Computed values

Within optB86b-vdW on r2SCAN geometries, dissolved Re in TaSi2 (P6222) (rich limits set by the pure elements or spontaneous vacancies, ignoring other compounds) (remark: the same calculation in r2SCAN missed its lab check; this route is in doubt) is found to have an equilibrium Ea for Ta-vacancy-assisted diffusion from the ground-state site, Ta-rich of 8.39 eV and an equilibrium Ea for Ta-vacancy-assisted diffusion from the ground-state site, Si-rich of 7.03 eV.
Within RPBE on r2SCAN geometries, Ir in solid solution in Ta2C (P-3m1) (element-rich limits at μi = μi(pure element) or where a vacancy formation energy reaches zero, other compounds neglected) (remark: the same calculation in r2SCAN missed its lab check; this route is in doubt) is found to have an equilibrium Ea for Ta-vacancy-assisted diffusion from the ground-state site, Ta-rich of 7.16 eV and an equilibrium Ea for Ta-vacancy-assisted diffusion from the ground-state site, C-rich of 6.17 eV.
Dissolved Li in TaN (P-6m2) (rich limits set by the pure elements or spontaneous vacancies, ignoring other compounds) was studied in optB86b-vdW on r2SCAN geometries (remark: the same calculation in r2SCAN missed its lab check; a structure wasn't relaxed in its final electronic state; this route is in doubt), where its equilibrium Ea for Ta-vacancy-assisted diffusion from the ground-state site, Ta-rich equals 5.81 eV and its equilibrium Ea for Ta-vacancy-assisted diffusion from the ground-state site, N-rich equals 3.14 eV.